Calculated properties

## unsupported 2-cation-layer HfO2 (111) slab cleaved from the monoclinic P21/c phase, surface loading of 4 H2O for every 49 Å² of each face
LDA on r²SCAN+rVV10 geometries results
remark: not checked against measurements
E − E_ref (ref.: bulk monoclinic P21/c with isolated H2O at 0 K): -411.3 meV per cation

## unsupported 2-cation-layer ZrO2 (-111) slab cleaved from the monoclinic P21/c phase, surface loading of 4 H2O for every 44 Å² of each face
one-shot HSE06 on r²SCAN+rVV10 orbitals and geometries results
remark: not checked against measurements
E − E_ref (ref.: bulk monoclinic P21/c with isolated H2O at 0 K): -201.7 meV per cation

## a free-standing (100) film of 6 cation layers cut from polar orthorhombic (Pca21) Hf0.5Zr0.5O2, polar axis c, Hf and Zr in alternate planes, with 1 H2O taken up on each face per 26 Å² cell
HSE06 on r²SCAN+rVV10 geometries results
remark: not checked against measurements
E − E_ref (ref.: bulk monoclinic P21/c with isolated H2O at 0 K): 170.0 meV per cation
energy of the uncleaved crystal above the bulk monoclinic phase (space group P21/c): 66.5 meV per cation